First-principles data

At the r2SCAN+rVV10 level, Al,Ge-codoped polar orthorhombic (Pca2_1) Hf0.5Zr0.5O2 with Al on 12.5% and Ge on 6.25% of the cation sites and compensating vacancies on 3.12% of the O sites (stress-free, one quasi-random Hf13Zr13Al4Ge2O62 cell, uniform polarization reversal through the tetragonal structure) (remark: not checked against measurements; the polar phase is strongly distorted; the tetragonal structure is distorted; the reversed state isn't stable) shows an E_b to reach the tetragonal phase of 12.3 meV per formula unit. According to scalar-relativistic ωB97M-V, an isolated neutral Nb–Ba atom pair (lowest electronic state found, classical scattering by the repulsive part of the potential, by centre-of-mass energy) (remark: not checked against measurements) has a momentum-transport cross section for collisions at 100 eV of 5.64 Å², a momentum-transport cross section for collisions at 300 eV of 3.58 Å², a momentum-transport cross section for collisions at 1000 eV of 1.95 Å² and a momentum-transport cross section for collisions at 3000 eV of 1.05 Å². According to r2SCAN, the nonpolar orthorhombic Pbcn polymorph of HfO2 at an In cation fraction of 6.25% and a compensating O-vacancy site fraction of 1.56% (stress-free, one quasi-random Hf30In2O63 cell) (remark: not checked against measurements) has a shortest edge length of the pseudo-cubic unit cell of 4.913 Å, an intermediate pseudocubic lattice constant of 5.233 Å and a length of the longest pseudocubic cell edge of 5.738 Å. According to rev-vdW-DF2//r2SCAN+rVV10, the reaction Mg* + Cl* + CF3COOH(g) → Mg(CF3COO)* + HCl(g) at a top Mg atom (originally bonded to 5 Cl) on MgCl2(10-14) (1.56 nm² cell) (remark: not checked against measurements) has an energy change on ligand uptake of -0.11 eV. According to ωB97M-V//r2SCAN+rVV10, the reaction Si2H6(g) + H* → Si2H5* + H2(g) (exchange with a surface group; the molecule's Si atom gives one of its own H atoms to the leaving group, and takes the surface's) at a surface Si atom on hydrogen-terminated Si(001)-2×1 surface (2.36 nm² cell) (remark: not checked against measurements) has a surface reaction barrier from the adsorbed reactant, E_act of 2.33 eV, an E_TS − E(separated reactants) of 1.84 eV, a barrier for the back reaction of the adsorbed products of 2.21 eV and an overall barrier height, largest energy difference between any state and a later, higher one, counting desorption of 2.33 eV. At the HSE06 on r2SCAN geometries level, an In atom (with a share of the trapped electrons; neighbours O at 2.09, 2.13, 2.18 and 2.42 Å; nearest metal Zn at 2.67 Å; 1.81 Å from the defect) at an O vacancy (charge 0; the missing O was bonded to 2 In, 1 Ga and 1 Zn; nearest metals In at 1.8 Å, Zn at 1.9 Å, Ga at 2.2 Å, In at 2.7 Å and Zn at 3.2 Å) in InGaZnO4 in the amorphous state (remark: such values missed their lab check, which had only other elements; a learned potential made the glass) shows a ¹¹⁵In NMR quadrupolar coupling parameter C_Q of -275 MHz and an asymmetry η_Q of the quadrupole coupling tensor of 0.27. According to transition-state theory on r2SCAN+rVV10, the reaction MeSH → CH3S* + H* (by C-H scission; MeSH = methanethiol) on clean Mo(110) (1.12 nm² cell, gas at 10 Pa) (remark: this method missed its lab check on sticking probabilities; assumes that the H is carried off; with estimated vibrations) has a log₁₀ of the net reaction rate per surface site (s⁻¹) at 150 °C, side reactions ignored of 4.5, a log₁₀ of the net reaction rate per surface site (s⁻¹) at 250 °C, side reactions ignored of 4.5, a log₁₀ of the net reaction rate per surface site (s⁻¹) at 350 °C, side reactions ignored of 4.5 and a log₁₀ of the net reaction rate per surface site (s⁻¹) at 450 °C, side reactions ignored of 4.5. At the r2SCAN+rVV10 with PBEsol's Born charges and ε∞ level, BaSnO3 with the perovskite structure ((001) film at -3% biaxial strain, space group I4/mcm, pseudocubic axes a ≤ b, single domain at 0 K and fixed strain) (remark: not checked against measurements) shows an out-of-plane differential permittivity averaged over fields from −1 to +1 MV/cm of 21.7, an out-of-plane ΔP at 1 MV/cm of 1.83 μC/cm2 and an out-of-plane energy storage density at 1 MV/cm of 0.91 J/cm³. According to ωB97M-V//ωB97X-D3(BJ), the gas-phase dissociation ZnMePh⁺ → ZnPh⁺ + CH3 (remark: not checked against measurements) has a dissociation energy (T = 0 K) of 1.69 eV. At the DD-RSH-CAM level, the point defect Ta_{Al} in Al7GaN8 (space group No. 8) (an ordered alloy, on the 4b site with 4 N neighbours at a mean 1.89 Å) shows an emission bandwidth at room temperature for hole capture by a center of charge +1 of 0.66 eV. At the HSE06 on r2SCAN geometries level, an O atom (bonded to 1 In, 1 Ga and 3 Zn; 3.98 Å from the defect) at interstitial H (charge -1; as H on metal; nearest metals In at 1.7 Å, Zn at 1.9 Å, Ga at 2.3 Å, Ga at 2.9 Å and In at 3.3 Å) in amorphous In-Ga-Zn oxide (In:Ga:Zn = 1:3:2) (remark: such values missed their lab check; a learned potential made the glass; usually not the lowest form at this charge) shows a ¹⁷O C_Q of 1.84 MHz. At the a collision-limit estimate on CCSD(T)//PBE0-D3(BJ) level, the gas-phase reaction Ti(allyl)Cl3 → TiCl3 + allyl (remark: not checked against measurements; the program warned about an electronic state) shows an upper-bound log10 k(p→∞) at 200 °C, with k in s⁻¹ of -2.3, an upper-bound log10 k(p→∞) at 300 °C, with k in s⁻¹ of 1.3 and an upper-bound log10 k(p→∞) at 400 °C, with k in s⁻¹ of 3.9.